DFT results

Cs3Bi2I6Cl3 (P-3m1) by r2SCAN+rVV10 => normalized first moment of the occupied I 5p projected density of states about the VBM -1.19 eV, chlorine 3p occupation number per atom 5.6, normalized first moment of the occupied Cl 3p projected density of states about the VBM -2.30 eV
sinnerite (Cu6As4S9) by r2SCAN => normalized first moment of the occupied S 3p projected density of states about the VBM -4.59 eV
Pb2MnI6 (P-31m) by r2SCAN+U+rVV10 => normalized first moment of the occupied I 5p projected density of states about the VBM -1.69 eV
RbSbCl6 (C2/c) by r2SCAN+rVV10 => normalized first moment of the occupied Cl 3p projected density of states about the VBM -1.38 eV
Rb2CuAlP2 (Ibam) by r2SCAN+rVV10 => normalized first moment of the occupied P 3p projected density of states about the VBM -2.75 eV
Ra3ThTe7 (Imm2) by r2SCAN+rVV10 => normalized first moment of the occupied Te 5p projected density of states about the VBM -1.65 eV
CsPbGaSe3 (Cmcm) by r2SCAN+rVV10 => normalized first moment of the occupied Ga 4s projected density of states about the VBM -7.22 eV, gallium 4p occupation number per atom 1.7, selenium 4p occupation number per atom 4.7, normalized first moment of the occupied Se 4p projected density of states about the VBM -2.32 eV
Rb2LiPuCl6 (Fm-3m) by r2SCAN+U => normalized first moment of the occupied Cl 3p projected density of states about the VBM -2.81 eV
CdSb2S3Br2 (C2/m) by r2SCAN+rVV10 => normalized first moment of the occupied S 3p projected density of states about the VBM -2.47 eV, bromine 4p occupation number per atom 5.6, normalized first moment of the occupied Br 4p projected density of states about the VBM -2.28 eV
RbYHgCl6 (P-31c) by r2SCAN+rVV10 => normalized first moment of the occupied Cl 3p projected density of states about the VBM -1.36 eV
Cs3InP2 (P-1) by r2SCAN+rVV10 => normalized first moment of the occupied P 3p projected density of states about the VBM -1.25 eV
CaAcAgTe3 (P21/m) by r2SCAN+rVV10 => normalized first moment of the occupied Te 5s projected density of states about the VBM -10.47 eV, tellurium 5p occupation number per atom 4.8, normalized first moment of the occupied Te 5p projected density of states about the VBM -1.95 eV
PbMnCl5 (C2/c) by r2SCAN+U+rVV10 => normalized first moment of the occupied Cl 3p projected density of states about the VBM -1.94 eV
KTl2SbCl6 (R3) by r2SCAN+rVV10 => normalized first moment of the occupied Sb 5s projected density of states about the VBM -6.92 eV, antimony 5p occupation number per atom 1.9, chlorine 3p occupation number per atom 5.5, normalized first moment of the occupied Cl 3p projected density of states about the VBM -2.12 eV
LiScTeSe (P3m1) by r2SCAN+rVV10 => normalized first moment of the occupied Se 4p projected density of states about the VBM -2.61 eV
KSb2Se4 (P-1) by r2SCAN+rVV10 => normalized first moment of the occupied Se 4p projected density of states about the VBM -2.54 eV
LiSr2LaTe4 (P2/m) by r2SCAN+rVV10 => normalized first moment of the occupied Te 5p projected density of states about the VBM -1.46 eV
Rb2Tl3AgBr6 (C2/m) by r2SCAN+rVV10 => normalized first moment of the occupied Ag 4d projected density of states about the VBM -2.04 eV, bromine 4p occupation number per atom 5.5, normalized first moment of the occupied Br 4p projected density of states about the VBM -1.95 eV
MnIn2SnCl6 (R-3) by r2SCAN+U+rVV10 => normalized first moment of the occupied Sn 5s projected density of states about the VBM -4.73 eV, tin 5p occupation number per atom 1.3, chlorine 3p occupation number per atom 5.5, normalized first moment of the occupied Cl 3p projected density of states about the VBM -2.91 eV
K3UTe4 (P2/c) by r2SCAN+rVV10 => normalized first moment of the occupied Te 5s projected density of states about the VBM -9.55 eV, tellurium 5p occupation number per atom 4.7, normalized first moment of the occupied Te 5p projected density of states about the VBM -1.08 eV
Mn3GeBr8 (R-3m) by r2SCAN+U+rVV10 => normalized first moment of the occupied Br 4p projected density of states about the VBM -2.60 eV
zero-dimensional perovskite Cs4SnBr6 by r2SCAN+rVV10 => normalized first moment of the occupied Br 4p projected density of states about the VBM -1.83 eV
MgInTiCl6 (Cc) by r2SCAN+U+rVV10 => normalized first moment of the occupied Cl 3p projected density of states about the VBM -3.23 eV
CsCaGaTe3 (Cmcm) by r2SCAN+rVV10 => normalized first moment of the occupied Te 5s projected density of states about the VBM -10.47 eV, tellurium 5p occupation number per atom 4.8, normalized first moment of the occupied Te 5p projected density of states about the VBM -1.75 eV